First-principles data

Calculations on the ZnGaAlGeN4 (110) surface (space group Pc) with r2SCAN meta-GGA yield a surface energy per unit area of 1.86 J m-2. With r2SCAN meta-GGA, we obtain for the Ti3BeB5 (0001) surface (space group P-62m) a surface energy per unit area of 4.08 J m-2. Calculations on the LuPb3 (221) surface (space group Pm-3m) with r2SCAN meta-GGA yield a surface energy per unit area of 0.42 J m-2. With r2SCAN meta-GGA, we obtain for the GeSeS (001) surface (space group P2_1/c) a surface energy per unit area of 0.02 J m-2.